DFT results

At the DFT (PBEsol) level, rhombohedral CoCdO2 [R-3m, No. 166] (+2.4% biaxial strain parallel to (0001)) shows a Fermi-surface average of vF of 0.693 10⁵ m/s, a spin polarization P close to the Fermi level of -98.52 % and a max. atomic spin moment ms of 2.522 μ_B.

At the DFT-LDA level, orthorhombic TiCsOSe [Pmm2, No. 25] shows a Fermi-surface average of vF of 2.140 10⁵ m/s and a max. atomic spin moment ms of 0.359 μ_B.